First-principles data

| compound | theory | highest mode slope [cm-1/GPa] | highest mode Gruneisen parameter | least Gruneisen parameter of modes from 50 cm-1 | bulk modulus [GPa] |
|---|---|---|---|---|---|
| Heusler Co2ZrAl | r2SCAN | 3.3 | 1.66 | 1.46 | 150 |